DFT results

| Formula | Symmetry | Case | Theory | Result |
|---|---|---|---|---|
| tetragonal strontium nickel molybdate(001) | - | terminated by NiMoO₄ over Sr₂O₂, from the bulk band edges | HSE06 | electron affinity 3.56 eV |
| orthorhombic SrIrIn₂(010) | Cmcm, no. 63 | terminated by Sr over 2 In | r2SCAN | average surface stress (fxx + fyy)/2 (positive in tension) 0.7 N/m |
| Zn2TeSe | P3m1 | interstitial H, in the growth that favours it most | r²SCAN+rVV10 with HSE06 band edges | E_form (EF at midgap) 2.19 eV |
| hexagonal LiMg₄Os₂H₁₃(0001) | P6₃/mmc, no. 194 | terminated by MgH₃ over Os | r2SCAN | Δz of surface Mg (positive away from the slab center) -0.34 Å; Δz of surface H (positive away from the slab center) 0.09 Å |